First-principles data

Formula, Case, Method, Internuclear distance of the Cr–Br bond [Å], Minimum Cr–O(H2O) bond distance [Å], Maximum Cr–O distance to coordinated water [Å]
[CrBr(H2O)5]²⁺ complex in water, "octahedral, S = 3/2", B3LYP-D4/C-PCM with no outer waters, 2.448, 2.004, 2.041